Q: What does transition-state theory on HSE06-D3(BJ)//r²SCAN+rVV10 give for the etch step ClF3(g) → ClF2 (near the surface, with no covalent bond to it) + F (on 1 B), where the ClF2 is held as an anion (ClF3 breaking its Cl-F bond) on monolayer h-BN (simulation cell of 1.35 nm²) (remark: not checked against measurements; a spin crossing wasn't calculated)?
A: The log₁₀[r(1 Torr, 25 °C)/s⁻¹] for reaction from the gas phase (r per free site) is -14.2, the log₁₀[r(1 Torr, 250 °C)/s⁻¹] for reaction from the gas phase (r per free site) is -7.1, the log₁₀[r(1 Torr, 600 °C)/s⁻¹] for reaction from the gas phase (r per free site) is -3.2, the base-10 logarithm of the first-order rate constant in s⁻¹ for reaction of the adsorbed reactant at 25 °C is -6.2 and the base-10 logarithm of the first-order rate constant in s⁻¹ for reaction of the adsorbed reactant at 250 °C is 2.1.

Q: What does r²SCAN+rVV10 give for AlN(10-10), with one F on each top Al and one H on each top N, after adsorbing 6.5 HF per nm² (surface area of 0.93 nm² per cell) (remark: a rebuilt layer, which a real surface needn't reach)?
A: The change in vacuum level on surface modification, aligned to the potential in the slab interior is -0.73 eV.

Task: estimate the HSE06 ΔSCF result for an O atom (bonded to 1 Si at 1.61 Å and 2 Hf at 2.11 to 2.26 Å; 0.4 Å into the amorphous SiO2 from the SiO2/HfO2 interface nearest the channel's lower face) in a stack of HfO2/SiO2 on Si0.75Ge0.25(001) strained to Si (remark: atoms' shifts narrowly missed their lab check; one small model of the interface; the alloy is an ordered stand-in).
Answer: shift in oxygen 1s binding energy from the average for atoms inside the amorphous SiO₂ layer atop the channel -0.32 eV

Q: What does LAK on r²SCAN geometries give for an In atom (bonded to 5 O at 2.02 to 2.33 Å) in amorphous 1:3:2 indium-gallium-zinc oxide (pristine structure from quench run 1) (remark: such values missed their lab check, which had only other elements; a learned potential made the glass)?
A: The ¹¹⁵In nuclear quadrupole coupling constant (C_Q) is -320 MHz.